- O adlayer on a monolayer Mo film on the Pt(111) substrate: the mean of r²SCAN and BEEF-vdW E$_{ads}$(O) at 1/4 ML -4.24 eV, differential O adsorption energy from 1/4 to 1/2 ML -4.22 eV, adsorption energy E$_{ads}$ of the O added between 1/2 and 1 ML -3.85 eV, adsorption-induced work-function shift ΔΦ at θ = 1/4 ML -0.22 eV, out-of-plane O vibration frequency at 1/4 monolayer 503 cm-1, ΔE for exchanging the top two layers in the presence of oxygen 0.85 eV per atom
- Σ17(410) grain boundary in copper containing an interstitial sulfur impurity at site 1: r²SCAN average segregation energy per defect -0.748 eV, grain boundary energy 0.525 J/m2, grain boundary excess volume 0.868 Å, grain boundary specific resistivity 0.7038 fΩ m²
- Σ5(310) boundary in molybdenum where O occupies interstice 1, C occupies interstice 3 and a further C atom substitutes for the tight-site host atom: r²SCAN average segregation energy per defect -1.78 eV, grain boundary excess volume 1.31 Å, grain boundary specific resistivity 2.623 fΩ m²
- sample 11 of the contact of amorphous Ti$_{0.50}$Si$_{0.50}$ on silicon with Si replaced by In at plane 3, site 1 (4 Si neighbours): r²SCAN (VASP, relaxed) segregation energy ΔE$_{seg}$ vs. bulk -0.75 eV, electron Schottky barrier shift Δφ$_{Bn}$ 0.153 eV, volume change on adding the dopant 2.58 Å^3
- Σ13(510) grain boundary in Mo with a vacancy at the tight site in a 3-fold supercell: PET-MAD (a learned potential) average segregation energy per defect -0.39 eV, grain boundary energy 2.16 J/m2, grain boundary excess volume 0.272 Å
- Pb migration along the Si²⁺–S–Si⁴⁺ path (S substituting for O) at a rough Si(001)/SiO$_2$ interface (across site 26, Si–O–Si angle 159°): r²SCAN (VASP, relaxed) formation energy with the atom's chemical potential taken in crystalline Si 0.75 eV, hop reaction energy (E$_{FS}$ − E$_{IS}$) 0.153 eV
- oxygen chemisorbed on a one-atom-thick rhenium overlayer on copper on the (111) face of palladium at -4 percent strain: PET-MAD (a learned potential) E$_{ads}$(O) at 1/4 ML -4.86 eV, differential O adsorption energy from 1/4 to 1/2 ML -4.15 eV, adsorption energy E$_{ads}$ of the O added between 1/2 and 1 ML -3.94 eV, out-of-plane O vibration frequency at 1/4 monolayer 558 cm-1
- a Σ5 twist (100) grain boundary in Cu with C in hole 1 and S for its roomy atom: PET-MAD (a learned potential) average segregation energy per defect -0.864 eV, grain boundary energy -0.0469 J/m2, grain boundary excess volume 0.779 Å